formula; space group; functional; calculated band gap [eV]; measured
polonium trioxide; R-3c; DFT (r2SCAN); 0.62; -
HfZr2Pd; Cmcm; DFT (r2SCAN); 0.00; -
Zn2GaO2N; Cmc21; hybrid DFT (HSE06); 2.61; -
Ge5Te6; Cc; DFT (r2SCAN); 0.32; -
SrLaTiN3; C2/c; hybrid DFT (HSE06); 2.89; -
Cu3Cd6In3Sn2S14; P1; hybrid DFT (HSE06); 1.68; -
hexachlorobenzene (C6Cl6); -; HSE06+D3; 4.54; -
KBiCl4; P-1; r²SCAN+rVV10; 3.87; -
Cu5Be5Zn2; P4mm; DFT (r2SCAN); 0.00; -
Gd3RuN4; Pmmm; DFT (r2SCAN); 0.00; -
K12TaO6; R-3; DFT (r2SCAN); 0.00; -
RhTa13O34; P-1; r²SCAN+rVV10; 2.01; -
CsNaCaI3Br; Pnma; DD-RSH-CAM with spin-orbit coupling; 5.67; -
B2O3NH3; R3; an optimally tuned hybrid; 8.44; -
vanadium pentoxide; Cmm2; r²SCAN+U+rVV10; 1.85; V2O5 (Pmmn): band gap 2.2 eV
SrCaCo2N2; P-4m2; hybrid DFT (HSE06); 0.67; -
InCTe; P-6m2; hybrid DFT (HSE06); 0.10; -
B3AsSe2; P3m1; hybrid DFT (HSE06); 1.56; -
Sc4MgRu3; Im-3m; DFT (r2SCAN); 0.00; -
CaCo2O4; Pmmn; r²SCAN+U; 2.73; -
GaPa3N6; Cmc2_1; r²SCANh; 2.77; -
Rb2Pd; Fm-3m; G0W0 with spin-orbit coupling; 1.69; -
SrCaSe2; R-3m; TASK; 3.52; -
Bi3Ir8Sb5Se5S3; R3; DFT (r2SCAN); 1.20; -